Crystal & System & Theory & Remark & Initial-state contribution to the mean oxygen 1s binding-energy shift from the same atoms in the absence of the defect [eV] \\
\hline
melt-quenched amorphous InGaZnO4 (quench rate 3 K/ps) & 13 O atoms (those within 4 Å of the defect) at an O vacancy (charge +2; the missing O was bonded to 1 In, 1 Ga and 2 Zn; nearest metals Zn at 1.8 Å, Zn at 1.8 Å, Ga at 2.7 Å, In at 3.0 Å and Zn at 3.0 Å) & DFT-r2SCAN & not checked against measurements; a learned potential made the glass; includes a lasting rearrangement of the glass; without the cell's charged background, about 0.2 eV higher per unit of positive charge & 0.24 \\